{"compound": "CsRbCl2F2", "space_group": "I4mm", "method": "r²SCAN", "ΔEf [eV atom⁻¹]": -2.00}
{"compound": "MoO7Se2", "space_group": "P1", "method": "r2SCAN+rVV10", "ΔEf [eV atom⁻¹]": -1.22}